Compound & Case & Method & Remark & Isotropic C-13 hyperfine coupling of the atom with the most spin (charge state -1) [MHz] \\
\hline
C on Si's site near the interface of nitrided SiO2 on the polar faces of 4H-SiC & 3.9 Å into the 4H-SiC from interface 2, the C face, (000-1), of 4H-SiC against nitrided SiO2, at a site bonded to 4 C & DFT-HSE06 & one site in one model; this method missed its lab check & 129.7 \\